Crystal; Case; Theory; Remark; Average atoms-in-molecules (AIM) charge per cation in cation layer 7 [e]; Average atoms-in-molecules (AIM) charge per cation in cation layer 8 [e]
Al(111)/w-Al₀.₆₇Sc₀.₃₃N(0001)/Al(111) capacitor in short circuit; 8 cation planes thick, ordered alloy with zigzag chains of the rarer cation, fcc Al strained to fit the film, abrupt single-domain model, polarized from bottom to top, with one N vacancy in the layer of cation plane 3 from the bottom, one per 55 Å², neutral cell, planes counted from the interface that the polarization points away from; r2SCAN+rVV10; "not checked against measurements; an electrode reconstructed"; 2.23; 2.04
a shorted capacitor of polar (Pca21) HfO2 (001) between N-ended TiN(111) electrodes; 8 cation planes thick, rock-salt TiN strained to fit the film, abrupt single-domain model, polarization counted from cubic fluorite, planes counted from the interface that the polarization points away from; r2SCAN+rVV10; "not checked against measurements; an electrode reconstructed"; 2.65; 2.58
short-circuited MIM structure (insulator: wurtzite AlN(0001), electrodes: CoAl(110)); 8 cation planes thick, CsCl-type CoAl strained to fit the film, abrupt single-domain model, polarized from bottom to top, with one N vacancy in the outermost layer at the bottom interface, one per 42 Å², neutral cell, planes counted from the interface that the polarization points away from; r2SCAN+rVV10; not checked against measurements; 2.40; 2.27
polar Pca2_1 Hf₀.₅Zr₀.₅O₂(001) slab between the (110) faces of two molybdenum electrodes shorted together; 8 cation planes thick, ordered alloy, bcc Mo strained to fit the film, abrupt single-domain model, polarization counted from cubic fluorite, with W in place of the metal of the electrode's first plane at its top interface, polarized away from the top interface, planes counted from the interface that the polarization points away from; r2SCAN+rVV10; not checked against measurements; 2.66; 2.27